compound; space group; case; method; median free path (heat carriers) [nm]; median speed (heat carriers) [km/s]; median lifetime (heat carriers) [ps]
AgCu2PS4; Pmn21; at 300 K; r2SCAN; 68; 2.1; 23